Formula  Space group  System  Functional  Remark  Result
Be4Se3S  I4mm  -  HSE06+BSE  -  refractive index at 589 nm with excitons 2.482
germanium diselenide  I-42d, #122  -1.5% biaxial strain in the (110) plane  PET-MAD-S 1.6 (machine-learned potential)  -  energy relative to the unstrained cell 1.745 meV/atom; mean in-plane stress, positive in tension -0.659 GPa
SnPdSe<sub>2</sub>  R-3m, #166  -  WC  -  lowest optical phonon at the zone centre (negative if imaginary) 91.19 cm⁻¹
LaZnAuAg  R3m  -  mBEEF  -  density of states within about 0.2 eV of the Fermi level 0.675 states/eV per atom; mean Fermi velocity 4.700 10⁵ m/s
In<sub>4</sub>CdP<sub>4</sub>Se  R3m, #160  -  r2SCAN-L  -  calculated smallest direct gap 0.661 eV
In<sub>3</sub>ZnSr<sub>2</sub>  Cm, #8  -  optB88-vdW  doubtful: it includes the strain energy of another functional's geometry  formation energy -0.50 eV/atom
Al<sub>2</sub>In<sub>3</sub>N<sub>3</sub>P<sub>2</sub>  Cm, #8  -  HSE06  -  hole mass (harmonic mean over directions) 0.454 m_e
Ga<sub>2</sub>Au<sub>2</sub>MgSr  P-3m1, #164  -  SevenNet-0 (machine-learned potential)  -  bulk modulus 53 GPa
TiTaNbC3  P-3m1  -  GGA-PBEsol  -  calculated band gap 0.00 eV
CH<sub>5</sub>NO<sub>2</sub>  Pc, #7  at 2 GPa  rVV10  without LO-TO splitting  highest zone-center phonon frequency 3168 cm-1
Al<sub>4</sub>GaSb<sub>5</sub>  I-4, #82  -  r2SCAN+D3(BJ)  -  mean electronic relative permittivity 10.99; long-wavelength refractive index (mean over directions) 3.315
Zn<sub>4</sub>Au<sub>4</sub>MgLiBa<sub>2</sub>  C2/m, #12  -  vdW-DF3-opt1  doubtful: it includes the strain energy of another functional's geometry  formation energy -0.52 eV/atom